Calculations on CsHgBi (space group Cmcm) with r2SCAN yield a ρ of 6.28 g/cm^3, a formation energy with respect to competing phases of 69 meV per atom and a crystal binding energy relative to isolated atoms of 1.49 eV per atom.